DFT results

r²SCAN+rVV10 run on zinc blende GaN with Be on 16.7% of the cation sites and Ge on 16.7% of the cation sites, stress-free, one quasi-random Ga32Be8Ge8N48 cell finished: average QTAIM atomic charge of Ga = 1.65 e, average QTAIM atomic charge of Ge = 2.06 e, average QTAIM atomic charge of Be = 1.73 e, average QTAIM atomic charge of N = -1.73 e
LAK on r²SCAN geometries run on amorphous phase of In-Ga-Zn-O with 2:1:2 cation stoichiometry, O atom (bonded to 3 In and 1 Zn; 3.31 Å from the defect) at interstitial H (charge -1; as H on metal; nearest metals Zn at 1.6 Å, In at 1.9 Å, Ga at 3.4 Å, Zn at 3.5 Å and Zn at 3.5 Å) (remark: such values missed their lab check; a learned potential made the glass; usually not the lowest form at this charge) finished: ¹⁷O quadrupole coupling C_Q (eQV_zz/h) = -2.46 MHz